Computed values

Q: What does GGA-PBEsol give for MgZnO2 (space group R-3m) (remark: doubtful)?
A: The orientationally averaged effective hole mass (harmonic average) is 1.147 mₑ.